First-principles data

[CCSD(T)//ωB97X-D3(BJ)] the gas-phase dissociation SnMeCl → SnCl + CH3 (remark: not checked against measurements): BDE(0 K) = 2.37 eV
[ωB97M-V//ωB97X-D3(BJ)] splitting of a free GeF2Cl2 molecule into neutral GeF2Cl and Cl fragments (remark: not checked against measurements): BDE(0 K) = 3.90 eV
[ωB97M-V//ωB97X-D3(BJ)] gas-phase dissociation CF3OCF=CF2 → CF2CFO + CF3, parent molecule: perfluoro(methyl vinyl ether) (remark: not checked against measurements): BDE(0 K) = 2.41 eV
[r²SCAN-D4//ωB97X-D3(BJ)] gas-phase dissociation NHEt → C2H5 + NH, parent molecule: ethylaminyl radical (remark: not checked against measurements): BDE(0 K) = 3.22 eV
[r²SCAN-D4//ωB97X-D3(BJ)] splitting of a free IrHCl molecule into neutral IrH and Cl fragments (remark: not checked against measurements): BDE(0 K) = 3.48 eV
[PBE0-D3(BJ)//ωB97X-D3(BJ)] splitting of a free SnH2Br2 molecule into neutral SnH2Br and Br fragments (remark: not checked against measurements): BDE(0 K) = 3.30 eV
[r²SCAN-D4//ωB97X-D3(BJ)] the gas-phase dissociation CH2FCHF → CH2F + CHF, parent molecule: 1,2-difluoroethyl radical (remark: not checked against measurements): BDE(0 K) = 3.87 eV
[ωB97M-V//ωB97X-D3(BJ)] the gas-phase dissociation InFBr → InF + Br (remark: not checked against measurements): BDE(0 K) = 1.20 eV
[ωB97M-V//ωB97X-D3(BJ)] splitting of a free ZrF3(OH) molecule into neutral ZrF2(OH) and F fragments (remark: not checked against measurements): BDE(0 K) = 6.71 eV
[CCSD(T)//ωB97X-D3(BJ)] gas-phase dissociation BHEt → BEt + H (remark: not checked against measurements): BDE(0 K) = 3.10 eV
[ωB97M-V//ωB97X-D3(BJ)] splitting of a free InH2Br molecule into neutral InHBr and H fragments (remark: not checked against measurements): BDE(0 K) = 2.94 eV
[B2GP-PLYP-D3(BJ)//ωB97X-D3(BJ)] the gas-phase dissociation CoCl2(OMe2) → CoCl(OMe2) + Cl (remark: not checked against measurements; spin-contaminated): BDE(0 K) = 3.66 eV
[CCSD(T)//ωB97X-D3(BJ)] the gas-phase dissociation CF3O → CF3 + O, parent molecule: trifluoromethoxy radical (remark: not checked against measurements): BDE(0 K) = 4.15 eV
[B2GP-PLYP-D3(BJ)//ωB97X-D3(BJ)] gas-phase dissociation V(vinyl)Cl3 → VCl3 + C2H3 (remark: not checked against measurements): BDE(0 K) = 2.36 eV
[ωB97M-V//ωB97X-D3(BJ)] gas-phase dissociation TiCp2Me2 → TiCpMe2 + Cp (remark: not checked against measurements): BDE(0 K) = 3.06 eV
[ωB97M-V//ωB97X-D3(BJ)] splitting of a free BHF molecule into neutral BF and H fragments (remark: not checked against measurements): BDE(0 K) = 1.94 eV
[PBE0-D3(BJ)//ωB97X-D3(BJ)] splitting of a free CuCl(PH3) molecule into neutral Cu(PH3) and Cl fragments (remark: not checked against measurements): BDE(0 K) = 4.90 eV
[ωB97M-V//ωB97X-D3(BJ)] dissociation of gaseous TiCl3(O2CH) into TiCl3 and O2CH (remark: not checked against measurements): BDE(0 K) = 3.82 eV
[B2GP-PLYP-D3(BJ)//ωB97X-D3(BJ)] the gas-phase dissociation RuCl(NH2) → Ru(NH2) + Cl (remark: not checked against measurements): BDE(0 K) = 4.08 eV
[r²SCAN-D4//ωB97X-D3(BJ)] gas-phase dissociation SiCl3(NEtMe) → SiCl3 + NEtMe (remark: not checked against measurements): BDE(0 K) = 3.76 eV
[r²SCAN-D4//ωB97X-D3(BJ)] dissociation of gaseous FeF2(CO) into FeF2 and CO (remark: not checked against measurements): BDE(0 K) = 0.62 eV
[CCSD(T)//ωB97X-D3(BJ)] splitting of a free VOF3 molecule into neutral VF3 and O fragments (remark: not checked against measurements; some of this molecule's thresholds have a large triples correction): BDE(0 K) = 5.98 eV
[B2GP-PLYP-D3(BJ)//ωB97X-D3(BJ)] the gas-phase dissociation nPrSH → CH3CH2CH2S + H, parent molecule: 1-propanethiol (remark: not checked against measurements): BDE(0 K) = 3.56 eV
[PBE0-D3(BJ)//ωB97X-D3(BJ)] splitting of a free MnO3 molecule into neutral MnO2 and O fragments (remark: not checked against measurements; the double hybrid and the other functionals disagree): BDE(0 K) = 3.49 eV